Formula, Symmetry, Method, Result
CsCa(CO3)F, P-62m, r²SCAN, conduction-band effective mass parallel to the ab plane 0.56 m0; effective mass of electrons along the crystallographic c axis 0.60 m0
Sn2Si2O7, P-1, r²SCAN, elastic stiffness constant C24 -6.8 GPa; elastic stiffness constant C25 -0.9 GPa; elastic stiffness constant C26 2.7 GPa; elastic stiffness constant C34 -12.2 GPa; elastic stiffness constant C35 5.6 GPa; elastic stiffness constant C36 -11.4 GPa